| crystal | space group | system | functional | remark | binding energy to the dislocation (positive if they attract, charge +1) [eV] |
|---|---|---|---|---|---|
| Si | Fd-3m | interstitial Fe at the 90° Shockley partial, Burgers vector 1/6⟨112⟩, line along ⟨110⟩, glide plane (111), core structure: glide set, with the single-period reconstruction, one defect per 15.4 Å of line | dielectric-dependent r²SCAN hybrid on r²SCAN geometries | the same calculation in r2SCAN missed its lab check; for the charge and state that HSE06 prefers; the clean core has a lower form, which was corrected for | 0.27 |